Simulation summary

r²SCAN predicts that C at the N position (C_N) (site 1 of 5) in Hf2 N5 Ti1 V2 [R3m, #160] (substitution level 1/20) (remark: doubtful: the cells may be in different spin or electronic states, so their differences needn't come from the stated change) has a net spin moment of the cell of 14.78 μB.

r²SCAN predicts that a neutral Ti-on-Cu antisite (4-fold site) in Ti3Cu3S8 [R-3m] (28-atom cell) has a mean outward shift of the defect site's first shell of neighbours of 0.021 Å and a largest shift of a host atom of 0.224 Å.

r²SCAN predicts that a neutral C interstitial in Nb2Pd9Sb [P4/mmm] (24-atom cell) has a density of states within about 0.4 eV of the Fermi level of 0.594 states/eV per atom.

DFT-LDA predicts that the (010) surface of ZrCoSi [P21/m] (3.8 Å film) (remark: doubtful: it includes the strain energy of another functional's geometry) has a surface energy of 2.6 J/m².

GGA-PBEsol gives Ga substituting for Si in Ni6BSi2 [P31m] (1 in 6) a density of states within about 0.4 eV of the Fermi level of 0.521 states/eV per atom.

DFT-LDA gives Cl at the F position (Cl_F) (4-fold site) in Br2 F3 Tl5 [C2/m, #12] (substitution level 1/9) (remark: doubtful: it includes the strain energy of another functional's geometry) a substitution energy of 1.3 eV.

GGA-PBEsol predicts that In substituting for Fe in MnFe2Si [Fm-3m] (12.5% In) has a lattice constant a of 5.654 Å, a mean distance from the doped site to its 8 nearest neighbours of 2.573 Å and a change in volume per atom of 7.481 %.

r²SCAN predicts that the (110) Al4 Ni1 Pt1 Ru2 surface [P4/mmm, #123] (6.4 Å thick layer) has a work function of 4.9 eV.

mBEEF predicts that the (100) surface of HfNi2Cu [I4/mmm] (7.5 Å film) has a work function of 4.2 eV.

MACE-MPA-0 (machine-learned potential) gives Ge at the Ga position (Ge_Ga) (14-fold site) in Ga3 Ru1 Y1 [Pm-3m, #221] (substitution level 1/18) a substitution energy of 0.0 eV.

HSE gives the (010) As3 Cu1 Ge2 surface [Cc, #9] (17.8 Å thick layer) (remark: doubtful) a work function of 4.7 eV.

GGA-PBEsol predicts that Sn at the Ta position (Sn_Ta) in Fe3 Ni1 Ta2 [R-3m, #166] (substitution level 1/8) has a substitution energy of 0.7 eV.

r²SCAN gives a film, in (110) orientation, of Ta8 Zn1 (~14 Å thick, outermost Ta replaced by Nb) a density of states within about 0.2 eV of the Fermi level of 0.900 states/eV per atom.

r²SCAN+rVV10 gives Cu at the Pb position (Cu_Pb) in La2 O6 Pb1 Ti1 [R3, #146] (substitution level 1/4) (remark: doubtful: the run may have ended in a false, metastable or unconverged electronic or spin state) a substitution energy of 1.1 eV.

GGA-PBEsol predicts that P at the S position (P_S) (site 5 of 6) in Cd1 Mg3 S6 Zn2 [R3m, #160] (substitution level 1/18) (remark: doubtful: it relaxed to a cell whose proportions differ from the given one's by over 8%) has a substitution energy of 2.4 eV.

rVV10 predicts that Te at the I position (Te_I) (site 2 of 5) in Cd1 I2 [P-3m1, #164] (substitution level 1/30) has a net spin moment of the cell of 1 μB and a largest spin moment on one atom of 0.387 μB.